crystal	symmetry	case	functional	remark	result
CaLa2PdO6	P2_1/c	hole carriers	HSE06 with spin–orbit coupling	-	Seebeck coefficient α for a doping density of 1e+18/cm³ at 300 K 727 μV K⁻¹; Seebeck coefficient α for a doping density of 1e+19/cm³ at 300 K 528 μV K⁻¹; Seebeck coefficient α for a doping density of 1e+20/cm³ at 300 K 330 μV K⁻¹; Seebeck coefficient α for a doping density of 1e+21/cm³ at 300 K 139 μV K⁻¹
GaAl2P3	Cc	-	r2SCAN	signs depend on the cell's orientation	piezo constant e31 -0.03 C/m²; piezo constant e32 -0.02 C/m²; piezo constant e33 0.05 C/m²; piezo constant e35 0.00 C/m²
BaCaFeN2	C2/m	for T = 300 K	r2SCAN	-	κL,a 7.5 W/mK; lattice thermal conductivity κl in the b direction 6.3 W/mK; lattice thermal conductivity along the c axis 5.7 W/mK
TaSbO5	C2/c	-	r2SCAN	-	ε(0) 21.7
Mg3Se2S	Immm	-	r2SCAN	-	heat of formation -1.52 eV atom⁻¹
CdZnSe2	I-42d	holes	HSE06 with spin–orbit coupling	-	Seebeck coefficient α for a doping density of 1e+18/cm³ at 900 K 667 μV K⁻¹; Seebeck coefficient α for a doping density of 1e+19/cm³ at 900 K 469 μV K⁻¹; Seebeck coefficient α for a doping density of 1e+20/cm³ at 900 K 278 μV K⁻¹; Seebeck coefficient α for a doping density of 1e+21/cm³ at 900 K 126 μV K⁻¹
MgHfWO6	P4_2nm	-	r2SCAN	-	one-dimensional rms displacement of Mg atoms at 0 K 0.051 Å; one-dimensional rms displacement of Hf atoms at 0 K 0.030 Å; one-dimensional rms displacement of W atoms at 0 K 0.027 Å; one-dimensional rms displacement of O atoms at 0 K 0.054 Å
CoCr2Se3S	Cm	-	r2SCAN and HSE06	signs depend on the cell's orientation	d11 0.0 pC/N; d12 -0.9 pC/N; d13 0.8 pC/N; d15 1.7 pC/N; d24 0.1 pC/N; d26 0.6 pC/N
DyAuPb	F-43m	electrons	r2SCAN with spin–orbit coupling	The undoped crystal's own electrons and holes change the coefficient by 10 μV/K or more up to 10²⁰ per cm³ at 300 K, up to 10²⁰ at 600 K and up to 10²⁰ at 900 K, and the second set's often at heavier doping and lower temperature too. Those values hang on the overlap, and on giving electrons and holes the same relaxation time. r2SCAN can close a real gap. In the DFT code and without spin-orbit coupling, HSE06 gives these bands no gap	Seebeck coefficient α for a doping density of 1e+18/cm³ at 300 K -40 μV K⁻¹; Seebeck coefficient α for a doping density of 1e+19/cm³ at 300 K -44 μV K⁻¹; Seebeck coefficient α for a doping density of 1e+20/cm³ at 300 K -67 μV K⁻¹; Seebeck coefficient α for a doping density of 1e+21/cm³ at 300 K -38 μV K⁻¹
Cu2MoO5	C2/m	at 300 K	r2SCAN	-	single-grain lattice thermal conductivity κl (a axis, 100 nm grain) 1.8 W/mK; lattice thermal conductivity along the b axis within a single 100 nm grain 1.1 W/mK; c-axis κph within one 100 nm crystallite 1.1 W/mK
Sr2Sn(Se4)(OH)6·6H2O	P-1	hole carriers	HSE06 with spin–orbit coupling	-	Seebeck coefficient α for a doping density of 1e+18/cm³ at 600 K 708 μV K⁻¹; Seebeck coefficient α for a doping density of 1e+19/cm³ at 600 K 510 μV K⁻¹; Seebeck coefficient α for a doping density of 1e+20/cm³ at 600 K 312 μV K⁻¹; Seebeck coefficient α for a doping density of 1e+21/cm³ at 600 K 116 μV K⁻¹
Li2O	Pnma	for T = 300 K	r2SCAN	-	lattice thermal conductivity κL 4.0 W/mK; monoisotopic lattice thermal conductivity 4.0 W/mK; polycrystalline lattice thermal conductivity (100 nm grain size) 3.7 W/mK; thermal diffusivity due to phonons 1.0 mm²/s; CV per unit volume 3.89 MJ/(m³ K); anharmonic phonon linewidth as a percentage of phonon frequency (weighted by heat capacity) 7.0
ScAlO3	R-3	for T = 300 K	r2SCAN	-	lattice thermal conductivity κL 15 W/mK; monoisotopic lattice thermal conductivity 15 W/mK; polycrystalline lattice thermal conductivity (100 nm grain size) 9.7 W/mK; thermal diffusivity due to phonons 5.3 mm²/s; CV per unit volume 2.93 MJ/(m³ K); anharmonic phonon linewidth as a percentage of phonon frequency (weighted by heat capacity) 1.3
SrRhF6	P-1	-	r2SCAN	-	volume magnetization μ0M 0.11 T
CaBiSbO6	P-31c	for T = 300 K	r2SCAN	-	median velocity of phonons carrying heat along the worst-conducting direction 1.5 km s⁻¹; τ_median of heat carriers along the axis of smallest κ 20 ps
Zn2SeS	P3m1	-	r2SCAN	-	average total dielectric constant (electronic + ionic) 8.8; mean polar optical phonon energy 37 meV; ⟨ħω_ph⟩ 23 meV
MgVO(AsO4)	P212121	at 300 K	r2SCAN	-	phonon frequency below which 50% of the heat is carried 64 cm^-1; phonon frequency below which 90% of the heat is carried 297 cm^-1
MgGaAlS4	I-4	-	r2SCAN	signs depend on the cell's orientation	piezo constant e14 -0.18 C/m²; piezo constant e15 -0.05 C/m²; piezo constant e31 -0.06 C/m²; piezo constant e36 -0.27 C/m²
Pb7Cl2F12	P-6	-	r2SCAN	-	shortest Pb–F distance 2.41 Å; shortest Pb–Cl distance 3.16 Å
Zn2Sn2As3P	C2	-	r2SCAN and r2SCAN+rVV10	-	optical dielectric constant 12.6; phonon contribution to the static permittivity 2.15; index of refraction 3.55; refractive index anisotropy (Δn) 0.071; below-gap reflectance 0.315; electronic part of the polarisability (αel) 36.9 Å³ per formula unit
CoSO4	Pnma	-	r2SCAN+U	without LO-TO splitting	highest optical phonon frequency at Γ 1215 cm^-1
Sr4Bi2S	Cmce	holes	r2SCAN with spin–orbit coupling	The undoped crystal's own electrons and holes change the coefficient by 10 μV/K or more up to 10¹⁸ per cm³ at 900 K, and the second set's often at heavier doping and lower temperature too. Those values hang on the gap, and on giving electrons and holes the same relaxation time. r2SCAN usually makes a gap too narrow. HSE06 gives these bands a gap of 0.62 eV	peak relaxation-time-normalized power factor at 300 K with S at least 100 μV K⁻¹ in absolute value 2.4 ×10¹⁰ W/(m K² s)
MgZn2N2	P-3m1	-	HSE06 with spin–orbit coupling	-	undoped Seebeck coefficient α at 900 K (scattering rate ∝ DOS) -787 μV K⁻¹
Ba2LaCu5S6	C2/m	-	r2SCAN	-	vibrational free energy at 50 K 29 meV atom⁻¹; vibrational free energy at 100 K 24 meV atom⁻¹; vibrational free energy at 200 K 2 meV atom⁻¹; vibrational free energy at 298 K -30 meV atom⁻¹; vibrational free energy at 600 K -172 meV atom⁻¹; vibrational free energy at 1000 K -421 meV atom⁻¹